Simulation summary

Calculations on CrVO4-type TiPO4 in Cmcm with DFT (r2SCAN) yield a theoretical density of 3.55 g/cm3, an energy relative to competing phases of 19 meV atom⁻¹ and a cohesion energy of 6.02 eV/atom.
Calculations on Bi2Ni3Mn2O12 in R3 with DFT (r2SCAN) yield a theoretical density of 7.39 g/cm3 and a cohesion energy of 4.39 eV/atom.
With DFT (r2SCAN), we obtain for As2LaRh2 in P4/nmm, #129 a theoretical density of 8.81 g/cm3, an energy relative to competing phases of -10 meV atom⁻¹, a cohesion energy of 5.18 eV/atom and a density of states at the Fermi energy of 0.52 per eV per atom.
With DFT (r2SCAN), we obtain for LiSbSr in F-43m, #216 a theoretical density of 3.52 g/cm3, an energy relative to competing phases of 163 meV atom⁻¹ and a cohesion energy of 2.95 eV/atom.
Calculations on ordered Hg0.5Cd0.5O in C2/m, #12 with DFT (r2SCAN) yield a theoretical density of 8.84 g/cm3, an energy relative to competing phases of -23 meV atom⁻¹ and a cohesion energy of 2.66 eV/atom.
Calculations on Ba2La4Na2O9 in R-3m, #166 with DFT (r2SCAN) yield a theoretical density of 5.81 g/cm3, an energy relative to competing phases of 45 meV atom⁻¹ and a cohesion energy of 5.85 eV/atom.
With r²SCAN+D4, we obtain for ordered PBr1.5Cl1.5 in P1, #1 a theoretical density of 2.73 g/cm3.
Calculations on SrMnSb2 in Pnma with r²SCAN+rVV10 yield a theoretical density of 5.73 g/cm3, an energy relative to competing phases of -47 meV atom⁻¹, a cohesion energy of 3.52 eV/atom and a density of states at the Fermi energy of 0.01 per eV per atom.
With DFT-PBE, we obtain for Al2Gd6MgZn in Cmm2, #35 a theoretical density of 6.62 g/cm3, an energy relative to competing phases of 44 meV atom⁻¹, a cohesion energy of 3.38 eV/atom and a density of states at the Fermi energy of 1.25 per eV per atom.
Calculations on AcBrTe in Pnma, #62 with r²SCAN+D4 yield a theoretical density of 7.34 g/cm3 and an energy relative to competing phases of -21 meV atom⁻¹.
Calculations on GeRhZn in P4/nmm, #129 with DFT (r2SCAN) yield a theoretical density of 8.50 g/cm3, an energy relative to competing phases of 45 meV atom⁻¹ and a density of states at the Fermi energy of 0.39 per eV per atom.
Calculations on palmierite-type strontium orthovanadate with r²SCAN+D3 yield a theoretical density of 4.54 g/cm3 and an energy relative to competing phases of -107 meV atom⁻¹.
With DFT-PBE, we obtain for C4MoTa3W in R3m, #160 a theoretical density of 13.78 g/cm3, an energy relative to competing phases of 35 meV atom⁻¹, a cohesion energy of 8.25 eV/atom and a density of states at the Fermi energy of 0.25 per eV per atom.
As measured, Cs3Bi2Br9 (P-3m1) has a density of 4.65 g/cm³. With DFT-PBE, we obtain for Cs3Bi2Br9 in P-3m1 a theoretical density of 4.32 g/cm3, an energy relative to competing phases of -43 meV atom⁻¹ and a cohesion energy of 2.67 eV/atom.
Calculations on LiSiTh in I4/mmm, #139 (no spin) with DFT (r2SCAN) yield a theoretical density of 6.48 g/cm3, a cohesion energy of 4.51 eV/atom and a density of states at the Fermi energy of 0.57 per eV per atom.
With r²SCAN+U, we obtain for Ba2CrCuO6 in P2, #3 a theoretical density of 5.12 g/cm3 and an energy relative to competing phases of 157 meV atom⁻¹.